the reaction CHC* + O* → C2* + OH* on Mo(321) by r2SCAN+rVV10//rev-vdW-DF2 (remark: the same calculation in rev-vdW-DF2 missed its lab check) -> reaction barrier referenced to the separately adsorbed reactants 1.61 eV
reaction HI* + O* → OH* + I* on Ru(0001) by rev-vdW-DF2 (remark: this method missed its lab check) -> reaction barrier referenced to the separately adsorbed reactants 0.02 eV